First-principles data

With r2SCAN+rVV10, we obtain for the ligand transfer F* + Hhfac → hfac* + HF, which hands hfac to a top Mg atom (originally bonded to 5 F) on MgF$_{2}$ surface with (110) orientation (1.58 nm^2 surface supercell) (remark: the saddle covers only part of the step) a O-Mg distance at the transition state (a bond that the reaction forms) of 2.35 Å, a H-F distance at the transition state (a bond that the reaction forms) of 1.51 Å, a H-O distance at the transition state (a bond that the reaction breaks) of 1.02 Å, a F-Mg distance at the transition state (a bond that the reaction breaks, shorter of two) of 1.98 Å, a F-Mg distance at the transition state (a bond that the reaction breaks, longer of two) of 1.99 Å and a lower bound on the transition state's imaginary frequency of 35 cm-1.